DFT results

## PdAuCu2In4Sn8 (C2/m, no. 12)
MS-B86bl results
remark: doubtful: it includes the strain energy of another functional's geometry
formation energy referenced to the P2/m phases of AuCuIn2Sn4 and PdCuIn2Sn4: -0.243 meV atom⁻¹